First-principles data

r2SCAN gives monoclinic InRhTiO5 in P2_1/c, monoclinic a formation energy per atom of -2.05 eV atom⁻¹.
r2SCAN+rVV10 predicts that monoclinic YCuNiS4 in Cm, monoclinic has a formation energy per atom of -0.94 eV atom⁻¹.